compound, symmetry, method, electronic DOS in a window of about ±0.2 eV centered on the Fermi energy [states/eV per atom], Fermi-surface average of vF [10⁵ m/s], Drude plasma energy ħω_p averaged over directions [eV], ρ × λ (directional average) [10⁻¹⁶ Ω m²]
cubic PdAgZn2, Fm-3m, r²SCAN, 0.295, 12.07, 8.989, 7.653